## triclinic PbSnBeMgAs₄ [P1]
MACE-MPA-0 (machine-learned potential) results
heat of formation: -0.1 eV atom⁻¹

## orthorhombic AgPt₆Zr [Amm2]
SevenNet-l3i5 (machine-learned potential) results
Voigt–Reuss–Hill shear modulus: 57.63 GPa
polycrystalline Young's modulus (Hill): 158.1 GPa
highest phonon frequency at q = 0 for the cell used in the calculation: 194.9 1/cm
total-energy difference E − E(ordered P4/mmm): -7.672 meV/atom
Hill-averaged Poisson ratio: 0.372
speed of sound (longitudinal, polycrystalline): 4.040 km s⁻¹

## Fe6C3N2 [R-3m], at 2 GPa
r²SCAN+rVV10 results
electronic density of states near the Fermi level (within about 0.4 eV): 0.768 states/eV per atom

## orthorhombic Ga₂Cu₃Pd₃ [Pmmm]
WC results
electronic density of states near the Fermi level (within about 0.2 eV): 0.276 states/eV per atom

## rhombohedral Sn₇SSe₅Te [R3m]
GGA-PBEsol results
heat of formation: -0.4 eV atom⁻¹

## rhombohedral ZnSnEu₃Te₅ [R3m]
GGA-PBEsol results
cell volume per atom: 30 Å3/atom

## trigonal Y₃Al₉N₂ [P3̄m1]
PBEsol+SOC results
cell volume per atom: 18 Å3/atom

## Mn2RuZnC [P4/mmm]
PET-OMat-S (machine-learned potential) results
remark: not the ground state
bulk modulus B: 122 GPa

## orthorhombic Cu₃Cr [Pmmn]
GGA-PBEsol results
net spin moment: 0.0 μ_B/atom

## keatite (SiO₂), +2.4% shear strain between [001] and [110]
Vashishta (force field) results
ΔE vs. the undeformed cell: -0.551 meV/atom
shear stress τ: 0.252 GPa

## orthorhombic GeSc₂S₄ [Cmme]
r²SCAN results
conduction-band effective mass: 0.62 mₑ

## LiAgBi2Se4 [P2/m]
PET-OMat-S (machine-learned potential) results
Voigt–Reuss–Hill shear modulus: 18.01 GPa
polycrystalline Young's modulus (Hill): 47.87 GPa
Hill-averaged Poisson ratio: 0.329
speed of sound (longitudinal, polycrystalline): 3.170 km s⁻¹
shear sound speed (polycrystalline): 1.600 km s⁻¹
elastic-constant Debye temperature T_D: 182.6 K

## tetragonal Al₈Mn₄U [I4/mmm]
HSE results
remark: doubtful: it includes the strain energy of another functional's geometry
heat of formation: -0.1 eV atom⁻¹

## trigonal NbTaSrBa₃O₉ [P3m1], +1% biaxial strain in the (0001) plane
MACE-MPA-0 (machine-learned potential) results
cell volume per atom: 16 Å3/atom

## LuNi4Cu3O12 [Im-3]
SevenNet-0 (machine-learned potential) results
speed of sound (longitudinal, polycrystalline): 5.017 km s⁻¹
shear sound speed (polycrystalline): 2.261 km s⁻¹
elastic-constant Debye temperature T_D: 356.2 K

## monoclinic AuAgGeO₂ [C2/c]
GGA-PBEsol results
cell volume per atom: 15 Å3/atom